First-principles data

## MgMnBi2S4Cl2 [C2/m], (010) surface, 5.7 Å film
r2SCAN+rVV10 results
remark: not the ground state
magnetic moment per atom: 0.50 μB per atom

## Mn₂Rh₆B [Fm3̄m, cubic], neutral B vacancy, periodic cell with 36 atoms
DFT (PBEsol) results
mean density of states in a window of roughly ±0.4 eV centred on EF: 1.101 states/eV per atom
spin polarization near EF: 41.29 %
maximum local spin moment: 3.431 μ_B

## YRh₂NiB [P2/m, monoclinic], Mn-for-Ni substitution, 1/6 substitution
r2SCAN meta-GGA results
remark: doubtful: it includes the strain energy of another functional's geometry
substitutional energy: 0.81 eV

## Sr₂CoO₂Cl₂ [I4/mmm, tetragonal], neutral interstitial H atom, 35 atoms per supercell, pure elements as reference
DFT (PBEsol) results
defect formation energy: 0.80 eV

## Ti₂NbIn [Fm3̄m, cubic]
r2SCAN+rVV10 results
volume per atom: 17.8 A^3/atom

## Si₂C [I4₁/amd, tetragonal], Ge-for-C substitution, 1/10 substitution
LDA+SOC results
mean density of states in a window of roughly ±0.4 eV centred on EF: 0.173 states/eV per atom

## Mg3Au2In [P4/mmm], (101) surface, 9.5 Å film
DFT-LDA results
remark: doubtful
mean density of states in a window of roughly ±0.2 eV centred on EF: 0.342 states/eV per atom

## Ta₂NbMo₈ (001) surface [C2/m, monoclinic], 20.5 Å thick layer
r2SCAN+SOC results
computed band gap: 0.00 eV